{"compound": "CoPdY4(001) surface", "space_group": "C2/c", "system": "5.1 Å slab", "method": "r2SCAN meta-GGA", "mean distance to the nearest neighbour [Å]": 2.577, "distance between the film's outermost nuclei [Å]": 4.001, "shortest distance between two atoms [Å]": 2.465}
{"compound": "Ca4NPd2", "space_group": "I4/mmm", "method": "DFT (PBEsol)", "volume [Å³ per atom]": 22.7}
{"compound": "FInO3Se", "space_group": "P2_1/m", "system": "P substituting for O (PO) (2-fold site), on 1 of 12 sublattice sites", "method": "r2SCAN meta-GGA", "calculated widest gap near the Fermi level [eV]": 1.206, "calculated gap between filled and empty levels [eV]": 1.206}
{"compound": "AsNbO4", "space_group": "P-1", "system": "Sn substituting for As, 1 in 6", "method": "r2SCAN meta-GGA", "remark": "doubtful: it includes the strain energy of another functional's geometry", "substitution energy [eV]": 0.71}
{"compound": "Ag4AlZn2", "space_group": "Cmmm", "system": "Sn substituting for Al (SnAl), on 1 of 4 sublattice sites", "method": "HSE06 hybrid DFT", "remark": "doubtful", "substitution energy [eV]": 0.25}
{"compound": "AsBeHSr(11-20) surface", "space_group": "P3m1", "system": "5.9 Å slab", "method": "PBEsol+D3(BJ)", "electron affinity [eV]": 3.06}
{"compound": "AgAl3Co2", "space_group": "P4/mmm", "method": "DFT (PBEsol)", "volume [Å³ per atom]": 12.8}
{"compound": "HfOZr", "space_group": "P3m1", "system": "neutral Zr-on-Hf antisite defect (ZrHf), vs. pure elements, 27 atoms/cell", "method": "r2SCAN meta-GGA", "formation energy [eV]": -0.02}
{"compound": "PdS2Se4V2", "space_group": "C2/m", "method": "vdW-DF-cx", "density of states within about 0.4 eV of the Fermi level [states/eV per atom]": 0.324}
{"compound": "Fe10Si(100) surface", "space_group": "C2/m", "system": "9.9 Å slab", "method": "HSE06 hybrid DFT", "work function [eV]": 3.85}
{"compound": "AuGaSe2", "space_group": "I-42m", "method": "HSE06 hybrid DFT", "volume [Å³ per atom]": 27.3}
{"compound": "RhPdAs", "system": "(10-10) film, about 11 Å thick (on the ordered crystal's own axes), with Cu for the outermost Pd", "method": "HISS", "work function [eV]": 4.59}
{"compound": "AgBr6KRe", "space_group": "P312", "method": "HSE06 hybrid DFT", "remark": "doubtful", "calculated band gap [eV]": 2.37}
{"compound": "NiPTi(001) surface", "space_group": "Pnma", "system": "3.4 Å slab", "method": "WC", "density of states within about 0.2 eV of the Fermi level [states/eV per atom]": 1.242}
{"compound": "TeSe3O8", "space_group": "Pm", "method": "r²SCAN+D3(BJ)", "remark": "doubtful: the cell and its end members may not have kept one structure", "energy of mixing from SeO2 and TeO2 in the Pmc21 structure [meV/atom]": -0.028}
{"compound": "Co4NiSi9W", "space_group": "R3m", "system": "neutral missing Si atom (VSi) (site 5 of 9), vs. pure elements, 45 atoms/cell", "method": "r2SCAN meta-GGA", "formation energy [eV]": 2.53}
{"compound": "CuGa2Zr6", "space_group": "P31m", "system": "Cd substituting for Ga (CdGa), on 1 of 12 sublattice sites", "method": "HSEsol", "remark": "doubtful: the cells may differ in a second way, such as a distortion that only some of them made, so their differences needn't come from the stated change", "density of states within about 0.4 eV of the Fermi level [states/eV per atom]": 0.774}
{"compound": "Cu2ZnSnSe4", "space_group": "I-42m", "system": "Hf substituting for Sn, 1 in 5", "method": "SG4", "substitution energy [eV]": -1.55}
{"compound": "L12 Au3Pt", "method": "r²SCAN+SOC", "calculated band gap [eV]": 0.00}
{"compound": "Mg3O4Zn", "space_group": "P4/nmm", "method": "HSE06 hybrid DFT", "calculated widest gap near the Fermi level [eV]": 4.482, "calculated gap between filled and empty levels [eV]": 4.482}
{"compound": "CdPb2Se4Sn(11-20) surface", "space_group": "R3m", "system": "10.5 Å slab", "method": "r2SCAN meta-GGA", "calculated band gap [eV]": 0.81}
{"compound": "Mo3NiRu2(11-20) surface", "space_group": "P-6m2", "system": "6.8 Å slab", "method": "HSE06 hybrid DFT", "density of states within about 0.2 eV of the Fermi level [states/eV per atom]": 0.582}
{"compound": "Co4FePd2Pt3", "space_group": "Pmm2", "method": "DFT (PBEsol)", "volume [Å³ per atom]": 12.9}
{"compound": "LaPt4Si4Th", "space_group": "C2/m", "system": "neutral O in an interstitial position (O_{i}), vs. pure elements, 30 atoms/cell", "method": "MACE-MPA-0 (machine-learned potential)", "remark": "doubtful", "formation energy [eV]": -3.02}